Computed values

Within r2SCAN on r2SCAN+rVV10 geometries, a free-standing (111) film of 5 cation layers cut from brookite (Pbca) TiO2 (indexed on a 9.2 × 5.4 × 5.1 Å cell, bare) (remark: not checked against measurements; these methods wrongly put other TiO2 phases below rutile) is found to have an energy relative to bulk rutile (P42/mnm) of 201.9 meV per cation and an excess energy of the underlying bulk polymorph over bulk rutile (P42/mnm) of -28.7 meV per cation.